Simulation summary

Crystal & Symmetry & System & Method & Remark & Result & experiment \\
\hline
(110) orthorhombic SnCo2Zr2 surface & No. 65 & t_film = 11.2 Å & HSE06 & - & calculated energy band gap 0.00 eV & - \\
HfZrGe2 & Pmc21 & As substituting for Ge (next to 2 Ge, 4 Hf and 3 Zr), 1 in 16 & r2SCAN & - & unit cell dimension a 3.940 Å; cell length b 5.362 Å; length of lattice vector c 7.015 Å; average of the 9 shortest interatomic distances from the doping site 2.798 Å; ΔV/V (per-atom volumes) 0.273 % & - \\
triclinic Re2SSe3 & No. 2 & - & PET-MAD-S 1.6+D3(BJ) (machine-learned potential) & without LO-TO splitting & maximum zone-center phonon frequency (no LO-TO splitting) 399 cm^-1 & - \\
orthorhombic gallium monoxide & No. 71 & - & BLYP+D3 & - & calculated maximum gap around the Fermi energy 1.744 eV; calculated electronic gap between occupied and empty levels 1.744 eV & - \\
monoclinic Nb2AlTiC4 & No. 12 & - & HSE06 & - & density of states within about 0.2 eV of the Fermi energy 0.159 states/eV per atom & - \\
Au3Cu2 & C2/m & (001) surface, 13.4 Å film & r2SCAN & - & specific surface energy 1.17 J m⁻² & Cu0.4Au0.6 (alloy): mean surface energy 0.91 J/m² (1123 K) \\
tetragonal AgY4La & No. 123 & - & rev-vdW-DF2 & - & density of states within about 0.2 eV of the Fermi energy 1.651 states/eV per atom & - \\
(10-10) hexagonal Sn5Mg surface & No. 189 & t_film = 9.8 Å & rev-vdW-DF2 & - & density of states within about 0.2 eV of the Fermi energy 0.481 states/eV per atom & - \\
triclinic VIn2ZnO6 & No. 1 & - & HISS & - & calculated electronic gap between occupied and empty levels 4.061 eV; largest atomic spin magnetic moment 0.828 μB & - \\
orthorhombic BiNiZr & No. 63 & 2D sheet, 2 layers thick & rVV10 & doubtful & cleavage energy E_cl 0.66 J m⁻² & - \\
rhombohedral Cu2RhBa & No. 160 & barium-site cesium, substitution level 1/8 & vdW-DF-cx & doubtful: it includes the strain energy of another functional's geometry & substitution energy 1.78 eV & - \\
Ba2AgO4 & I4/mmm & - & SevenNet-l3i5 (machine-learned potential) & - & softest optical mode frequency at q = 0 (negative if unstable) 66.30 cm^-1 & - \\